First-principles data

| formula | space group | functional | ΔE from this crystal to the lowest-energy alternative found by structure search [meV atom⁻¹] |
|---|---|---|---|
| SrIr3Si2 | P6/mmm | the learned potential PET-MAD | 150 |
| IO2 | P21/c | a search for other structures (r²SCAN+rVV10, from learned potentials' guesses) | 42 |